Calculated properties

Crystal	Space group	Case	Method	Smallest ħω of the three localized H modes in a rigid host lattice [meV]	H vibrational energy ħω (middle of three modes, frozen host lattice) [meV]	Highest vibrational mode energy ħω of H (host atoms fixed) [meV]
Co	No. 225	H–vacancy complex, ferromagnetic, H next to 5 Co	RPBE	51	108	108
TaN	No. 187	interstitial H atom, most stable site, H next to 3 Ta and 6 N	r2SCAN	97	262	262